Simulation summary

We ran ωB97M-V/C-PCM//B3LYP-D4 on Ge–H bond cleavage in the germanium cluster model GeH(GeH₃)₂-H by OH⁻ in aqueous solution (no further explicit waters, etchant at 1 mol/L, direct path with no adduct) (remark: this method missed its lab check; the change with temperature is unreliable; rough, as its top isn't a saddle; with so few waters the separated reactants lie too high, so the etchant seems too reactive; ωB97M-V's barriers for Ge and SiGe are far above those from measured etch rates) and found that its log10(k_Eyring/s⁻¹) per bond at 80 °C with 1 mol/L etchant is 5.2.

We ran ωB97M-V//ωB97X-D3(BJ) on the gas-phase ion-pair formation e⁻ + (CH2SiH3)2 → CH2SiH3⁺ (rearranged) + CH2SiH3⁻ + e⁻ (parent molecule: 1,4-disilabutane) (remark: not checked against measurements) and found that its E_th (thermochemical, 0 K) is 9.38 eV.

When Cl hopping along the Cu/TiN coincidence interface (Cu(111) ∥ TiN(111), N-terminated) (domain-matched at 4:3 surface unit cells, 30° twist, TiN carrying strains of -2.4% and -2.4%) is calculated with PBEsol (remark: the same calculation in r2SCAN missed its lab check; an idealized interface), the Q = E_f + E_m along [1̄01] (E_f = 0 if no defect must form) is 0.69 eV, the Q = E_f + E_m along [12̄1] (E_f = 0 if no defect must form) is 0.69 eV, the activation energy difference relative to bulk diffusion, along the easiest direction is -0.90 eV and the lowest grain-boundary diffusion activation energy relative to bulk, including the segregation energy is -1.21 eV.

We ran ωB97M-V//r2SCAN+rVV10 on MoO2Cl2 adsorbed on a full inhibitor layer of acetylacetone (enol) (bound by Hacac + NH2* → C5H7O2* + NH3; 3.4 per nm²), less one molecule per cell, on NH₂/NH-terminated amorphous Si₃N₄ (4.3 NH₂/nm², 4.3 NH/nm²) (simulation cell cross-section 1.16 nm²) (remark: not checked against measurements; one patch of a glass that a learned potential made; the slab has a lower form) and found that its molecular adsorption energy (negative if bound) is -1.03 eV.

When gaseous Mo(Me-amd) (name: (N,N'-dimethylacetamidinato)molybdenum) is calculated with r2SCAN-D4//ωB97X-D3(BJ) (remark: not checked against measurements; a ground state's spin is unsure), the EA_ad is 0.53 eV and the anion vertical detachment energy is 0.78 eV.

We ran rev-vdW-DF2 on the elementary step IrF₆* + AlH₃* → IrF₅* + AlH₃F* on Al/Ir-terminated IrAl(110) (remark: this method puts whole depositions too far uphill; the surface itself rearranges; a bond is so stretched that an adsorbate may be little more than its pieces) and found that its reaction energy at infinite separation of the adsorbed species is -3.27 eV.

When MoCl5 adsorbed on a full inhibitor layer of butanoic acid (bound by nPrCOOH + OH* → C4H7O2* + H2O; 4.5 per nm²) on a-Al₂O₃ with an OH site density of 7.2 sites/nm² (simulation cell cross-section 1.11 nm²) is calculated with transition-state theory on optB88-vdW//r2SCAN+rVV10 (remark: not checked against measurements; one patch of a glass that a learned potential made; the slab has a lower form; with estimated vibrations), the log10 of the molecular desorption rate constant in s⁻¹ at 250 °C is 10.7, the log10 of the molecular desorption rate constant in s⁻¹ at 400 °C is 12.0 and the log10 of the molecular desorption rate constant in s⁻¹ at 550 °C is 12.8.

We ran PBEsol + Landauer transport on Zn at the Σ5 (210)[001] symmetric tilt boundary in body-centred cubic Mo (Mo-site substitution, solute areal density 1.13 nm⁻²) (remark: the same calculation in r2SCAN missed its lab check on pure metals' clean boundaries; may not be converged) and found that its increase in resistance-area product over the clean boundary is -0.009 fΩ m², its RA product is 0.899 fΩ m², its average reflection probability R is 53.0 % and its area-normalized Landauer conductance is 0.5891 ×10¹⁵ S/m².